Computed values

compound & symmetry & theory & remark & bulk elastic modulus [GPa] \\
\hline
BaSrRhO4 & I4mm & MACE-MPA-0 (machine-learned potential) & - & 99 \\
PtAu & P-6m2 & DFT (PBE) & - & 187 \\
AuCuSnBi & P3m1 & PET-OMat-S (machine-learned potential) & - & 70 \\
RbAgS & P4/nmm, #129 & PBEsol+D3(BJ) & - & 42 \\
CdMn5S6 & C2/m, #12 & MACE-MPA-0 (machine-learned potential) & not the ground state & 58 \\
Fe3HgC & Pm-3m, #221 & DFT (PBE) & - & 162 \\
Ti2V2Si3Pd & Pm, #6 & PET-OMat-S (machine-learned potential) & - & 152 \\
ordered InOCl0.5Br0.5 & Pmm2, #25 & DFT (LDA) & - & 39 \\